NbCo2Ga [Fm-3m], (110) surface, 8.3 Å film / DFT-r2SCAN (remark: doubtful) / work function Φ: 4.40 eV
tetragonal Ti4PdS8 (0 0 1) [No. 119], 9.9 Å slab / DFT-r2SCAN (remark: doubtful) / work function Φ: 5.49 eV
tetragonal Hf4RuZn3 (1 1 0) [No. 123], 11.5 Å slab / DFT (LDA) / work function Φ: 4.02 eV
RhCo [P-3m1], (10-10) surface, 9.0 Å film / SOGGA / work function Φ: 4.72 eV
monoclinic MgAu8Ga2 (0 0 1) [No. 12], 12.4 Å slab / DFT-HSE06 / work function Φ: 4.58 eV
orthorhombic K2CuNbSe4 (1 0 0) [No. 70], 7.1 Å slab / rev-vdW-DF2 (remark: doubtful: a missing or small moment may come from starting with too little spin, or none) / work function Φ: 3.98 eV
tetragonal Mg5Rh4In (1 1 0) [No. 123], 8.8 Å slab / DFT-PBEsol / work function Φ: 4.26 eV
tetragonal Cu8Sn (0 0 1) [No. 139], 5.6 Å slab / HISS (remark: doubtful) / work function Φ: 4.29 eV
tetragonal MgAgCu2 (1 0 0) [No. 139], 7.7 Å slab / SCAN+rVV10 (remark: doubtful: the k-mesh, or the interpolation on it, may be too coarse) / work function Φ: 4.05 eV
trigonal ordered Zr0.75Ti0.25As (11-20) [No. 156], 3.7 Å slab / DFT-r2SCAN / work function Φ: 4.61 eV
U2N2Te [I4/mmm], (101) surface, 3.7 Å film / DFT-r2SCAN / work function Φ: 2.43 eV
triclinic Ti4Nb2Mo (0 0 1) [No. 2], 12.1 Å slab / DFT-HSE06 / work function Φ: 3.85 eV
MgZnIn, (11-20) surface slab, ~9 Å thick, outermost In replaced by Sn / HSE12+SOC / work function Φ: 4.25 eV
monoclinic VB3 (0 0 1) [No. 12], 5.5 Å slab / DFT-PBEsol / work function Φ: 4.46 eV
monoclinic AgSbSe3 (1 0 0) [No. 12], 6.8 Å slab / DFT-r2SCAN (remark: doubtful) / work function Φ: 5.29 eV
tetragonal MnAuZn2 (1 0 0) [No. 119], 4.0 Å slab / vdW-DF2 / work function Φ: 3.96 eV